* methylated amorphous SiO2 (a model of SiOCH), with 2.8 Si-CH3 and 1.4 OH per nm², carrying the product of O-H* + MoCl5 → O-MoCl4* + HCl, reaction MoCl4* + H2 → MoHCl3* + HCl, 1.45 nm² cell, gas at 10 Pa: transition-state theory on optB88-vdW//r²SCAN+rVV10 (remark: not checked against measurements; from a constrained structure, not a true saddle; one patch of a glass that a learned potential made; the reference surface relaxed to a lower form; the slab may have a lower form; with estimated vibrations) activation energy for reaction out of the adsorbed state from the Arrhenius equation at 250 °C 0.81 eV, log k (base 10, k in s⁻¹) for the surface reaction from the adsorbed state at 250 °C 3.0, log10 of the reaction probability per impingement at T = 250 °C -9.5